DFT results

triclinic C16H12N2S3 in P-1, triclinic
functional: r²SCAN+rVV10
hole mass mh at 8 degrees from [1−10]: 4.8 mₑ
hole mass mh at 21 degrees from [110]: 11 mₑ

rhombohedral K4Y3UTe8 in R-3m, rhombohedral
functional: r²SCAN+rVV10 shifted to the HSE06 gap
refractive index at 589 nm (E ⊥ c): 2.43
RI at 589 nm (along c): 2.37